Calculated properties

| Formula | Symmetry | Functional | Raman shift of the strongest line [1/cm] | % of total integrated Raman intensity in the dominant peak | Raman scattering efficiency S of the strongest mode [×10⁻⁹ per cm per sr] | Total Raman scattering efficiency S [×10⁻⁹ per cm per sr] | Mean optical dielectric constant |
|---|---|---|---|---|---|---|---|
| monoclinic TiZnAs$_{2}$O$_{6}$ | Cm | r2SCAN | 809 | 19 | 180 | 930 | 4.24 |